DFT results

At the MS-PBEl level, HfWSi2C4 in P3m1 (P3m1 site ordering, fraction of unlike pairs = 10%) shows a volume of 12.4 Å³/atom. At the PET-MAD-S 1.6 (machine-learned potential) level, IrAsTe in Pca21 (-0.75% uniaxial strain along [010]) shows a volume of 19.9 Å³/atom. According to r2SCAN meta-GGA, Ba2PtNiS6 in Fm-3m has a volume of 21.4 Å³/atom. According to HSE06+D3, ordered Al0.25In0.75Se in P1 (P1 site ordering, fraction of unlike pairs = 50%) has a volume of 28.9 Å³/atom. At the DFT (PBEsol) level, Hf2Te in C2/m (+3% (001) biaxial strain) shows a volume of 24.0 Å³/atom. According to vdW-DF-cx, Tl4F3Br in Pmmm has a volume of 25.7 Å³/atom. At the r2SCAN+D3(BJ) level, SrCd4Ge3 in P4/mmm shows a volume of 23.2 Å³/atom. According to DFT (PBEsol), WTi3O8 in Immm (-2.4% biaxial strain in the (001) plane) (remark: doubtful) has a volume of 10.2 Å³/atom. According to rev-vdW-DF2, Pb2SnS3 in Amm2 (-1% uniaxial strain along [001]) has a volume of 25.1 Å³/atom. At the r2SCAN meta-GGA level, BaAlGeF in P4/nmm shows a volume of 22.0 Å³/atom. At the DFT (PBEsol) level, HfNb3O6 in R-3 shows a volume of 13.7 Å³/atom. At the rev-vdW-DF2 level, NbSnPtS6 in P3m1 shows a volume of 20.4 Å³/atom. According to r2SCAN+D3(BJ), C2Cl16Si6 in P-1 has a volume of 24.4 Å³/atom. At the r2SCAN meta-GGA level, ordered GeSe0.5S1.5 in Pmc21 shows a volume of 21.4 Å³/atom. At the PBEsol+U level, Zr2AlO in P63/mmc shows a volume of 15.7 Å³/atom. At the DFT (PBEsol) level, Y4AuAsSe2 in Imma shows a volume of 23.9 Å³/atom.